{"formula": "Ce-substituted Pca2₁ Hf₀.₅Zr₀.₅O₂, 6.25% of cation sites", "case": "(001) film at +1% biaxial strain, one quasi-random Hf15Zr15Ce2O64 cell, uniform polarization reversal with oxygen crossing the cation planes, through Pbcm", "xc": "DFT (PBEsol)", "remark": "the same calculation in r2SCAN+rVV10 missed its lab check; real films switch at far lower fields", "intrinsic coercive field from the path's steepest slope (forward) [MV/cm]": 15.4, "intrinsic coercive field from the path's steepest slope (backward) [MV/cm]": 15.4}
{"formula": "tantalum mononitride (TaN)", "sg": "P6̄2m", "case": "Cl at a vacancy trap on the N sublattice, Cl next to 5 Ta and 4 N", "xc": "RPBE on rescaled r2SCAN geometries", "remark": "not checked against measurements; the small cell strains the interstitial, raising its energy", "binding energy of interstitial Cl to the vacancy (positive if they attract, without zero-point energy) [eV]": 3.26, "binding energy of interstitial Cl to the vacancy (positive if they attract, with zero-point energy from r2SCAN) [eV]": 3.25}
{"formula": "non-crystalline HfO₂ with 6.7 surface OH groups per square nanometer", "case": "reaction [C2F3O2]* + HfCl4 → Cl* + [C2F3O2]HfCl3* at a full inhibitor layer of CF3COOH (bound by CF3COOH + OH* → C2O2F3* + H2O; 4.2 per nm²), less one molecule per cell,, 1.19 nm² cell, gas at 10 Pa", "xc": "transition-state theory on rev-vdW-DF2//r2SCAN+rVV10", "remark": "not checked against measurements; an unconfirmed saddle; one patch of a glass that a learned potential made; the product can fall back, so it assumes a further step that takes 1 s; with estimated vibrations", "log10 of the net rate per site in s⁻¹, ignoring competing reactions (150 °C)": -11.7, "log10 of the net rate per site in s⁻¹, ignoring competing reactions (250 °C)": -12.2, "log10 of the net rate per site in s⁻¹, ignoring competing reactions (350 °C)": -12.6}
{"formula": "amorphous MoO₃, OH coverage 4.1 nm⁻² (native MoOx model)", "case": "reaction O-H* + RuO4 → O-RuO3(OH)*, 1.46 nm² cell", "xc": "r2SCAN+rVV10", "remark": "not checked against measurements; one patch of a glass that a learned potential made", "reaction energy (from the separated reactants to the adsorbed products) [eV]": 0.32}
{"formula": "polar orthorhombic (Pca21) Hf0.5Zr0.5O2 with Gd on 6.25% of the cation sites, Si on 3.12% of the cation sites and compensating vacancies on 1.56% of the O sites", "case": "stress-free, one quasi-random Zr15Hf14Gd2SiO63 cell, uniform polarization reversal with the polar and spacer layers swapping roles", "xc": "DFT (PBEsol)", "remark": "the same calculation in r2SCAN+rVV10 missed its lab check; includes an atom's hop to another site; real films switch at far lower fields", "intrinsic coercive field from the path's steepest slope (forward) [MV/cm]": 6.7, "intrinsic coercive field from the path's steepest slope (backward) [MV/cm]": 4.8}
{"formula": "gas-phase reaction InHEt2 → InEt2 + H", "xc": "ωB97M(2)//PBE0-D3(BJ)", "remark": "not checked against measurements", "bond dissociation enthalpy at 298 K [kJ/mol]": 295.6}
{"formula": "TiC", "sg": "Fm-3m", "case": "randomly placed Ti vacancies, 12.0 per 100 lattice sites, or 24% of the Ti sites", "xc": "r2SCAN on PBEsol geometries", "remark": "many defects may have changed form on relaxing; some light atoms bonded to each other; not fully relaxed", "rough share of the projected density of states at the Fermi level (on Ti) [%]": 61, "rough share of the projected density of states at the Fermi level (on C) [%]": 39}
{"formula": "gaseous Nb(SH)3", "case": "name: tris(sulfanyl)niobium", "xc": "binary-encounter-Bethe (BEB) theory on Hartree-Fock orbitals with an ωB97M-V threshold", "remark": "not checked against measurements; Hartree-Fock's electronic state may differ from DFT's", "electron-impact ionization rate coefficient (Maxwellian electrons, kT = 2 eV) [m³/s]": 7.2e-16, "electron-impact ionization rate coefficient (Maxwellian electrons, kT = 3 eV) [m³/s]": 5.1e-15, "electron-impact ionization rate coefficient (Maxwellian electrons, kT = 5 eV) [m³/s]": 3e-14, "electron-impact ionization rate coefficient (Maxwellian electrons, kT = 10 eV) [m³/s]": 1.4e-13}
{"formula": "a-InGaZnO (In:Ga:Zn = 5:1:3)", "case": "In atom (bonded to 6 O; 2.87 Å from the defect) at interstitial H (charge -1; as a hydroxyl; nearest metals Zn at 2.6 Å, In at 2.8 Å, In at 2.9 Å, In at 3.1 Å and In at 3.1 Å)", "xc": "HSE06 on r2SCAN geometries", "remark": "such values missed their lab check, which had only other elements; a learned potential made the glass; metals trap two of the electrons, and in HSE06 such forms are almost never as stable as charge +1; includes a lasting rearrangement of the glass", "quadrupole coupling C_Q of ¹¹⁵In [MHz]": -200}
{"formula": "the reaction SiFI3* → SiFI2* + I* on Si-terminated tetragonal MoSi2(112)", "xc": "rev-vdW-DF2", "Si-I distance in the transition state (breaking bond) [Å]": 3.69, "magnitude of the transition state's imaginary frequency (rigid slab) [cm-1]": 21, "net Bader charge on the adsorbate in the transition state [e]": -0.75, "zero-point correction to the forward barrier [eV]": 0.00}
{"formula": "Mo(CO)₃ + Br channel of gas-phase MoBr(CO)₃ dissociation", "xc": "r2SCAN-D4//ωB97X-D3(BJ)", "remark": "not checked against measurements", "bond dissociation energy at 0 K [eV]": 3.11}
{"formula": "dissociation of gaseous GeF₃Br⁺ into GeF₃ and Br⁺", "xc": "ωB97M-V//ωB97X-D3(BJ)", "remark": "not checked against measurements", "dissociation energy at 0 K [eV]": 3.32}
{"formula": "gaseous Nb(NtBu)(OH)⁻", "case": "quartet, anion of: (tert-butylimido)(hydroxo)niobium", "xc": "r2SCAN-D4//ωB97X-D3(BJ)", "remark": "the doublet is spin-contaminated, so the true gap may differ much; a ground state's spin is unsure", "electronic energy of the doublet relative to the quartet [eV]": 0.15}
{"formula": "wurtzite AlN alloyed with Sr and Sn at 12.5% and 12.5% of the cation sites, respectively", "case": "stress-free, one quasi-random Al36Sr6Sn6N48 cell", "xc": "DFT (PBEsol)", "longitudinal sound speed along c at open circuit [km/s]": 8.28}
{"formula": "substrate-free ZrO₂ film 6 cation layers thick, cut parallel to the (1̄11) plane of the monoclinic P21/c crystal", "case": "bare, doped with 1 Sr for Zr and 1 O vacancy per 44 Å² cell, dopants in the middle layers", "xc": "r2SCAN+rVV10", "remark": "not checked against measurements", "solution energy (taking up rock-salt SrO and giving off monoclinic ZrO2) [eV per Sr]": 1.532, "magnitude of the change on doping in the vacuum-level step [eV]": 0.04}
{"formula": "sapphire (aluminium oxide)", "case": "oxygen monovacancy complexed with an oxygen monovacancy, charge -1, spin 1/2, about Ci symmetry, nucleus: O with 4 Al at 1.84 to 1.99 Å, 3.97 Å from the atom with the most spin, mean of 2 alike", "xc": "HSE06 hybrid DFT", "isotropic ¹⁷O hyperfine coupling a [MHz]": -43.1, "axial ¹⁷O hyperfine coupling b (A∥ = a + 2b) [MHz]": -3.04, "quadrupole coupling eQVzz/h of ¹⁷O [MHz]": 2.50, "field-gradient asymmetry η": 0.59, "net spin on the atom (in its Voronoi cell) [electrons]": 0.024, "net s spin on the atom (in its PAW sphere) [electrons]": 0.004}